compound, space group, system, theory, remark, result, measured
CoTiGe, -, "(10-10)-oriented film, thickness: approx. 10 Å, indexing: ordered cell", PBEsol, -, work function 4.80 eV, -
GaNb2C, No. 166, "neutral Nb vacancy (V_Nb), supercell size: 28 atoms, reference: pure elements", HSE06, doubtful: it includes the strain energy of another functional's geometry, defect formation energy 3.03 eV, -
Co3Si2, No. 164, "(0001) face, film 9.3 angstroms in thickness", r2SCAN, -, work function 4.43 eV, -
PdCoY4, No. 15, "(001) face, film 7.6 angstroms in thickness", HSE06, -, theoretical band gap 0.00 eV, -
TlCuSe, P4/nmm, -, r2SCAN+rVV10, -, energy of formation -0.29 eV per atom, "formation enthalpy = -80.5 kJ/mol (298 K, EMF)"
YPt2In, P21/m, "(100) surface, 10.5 Å film", HSE06, doubtful: it includes the strain energy of another functional's geometry, surface energy 0.89 J/m², -
D019 SnTi3, -, "Li at the Sn position (Li_Sn), 1/6 substitution", PBEsol, -, substitution energy 2.54 eV, -
WNb2Si3C6, No. 156, "Ge at the C position (Ge_C) (site 1 of 6), 1/24 substitution", r2SCAN+SOC, doubtful: it includes the strain energy of another functional's geometry, substitution energy 3.39 eV, -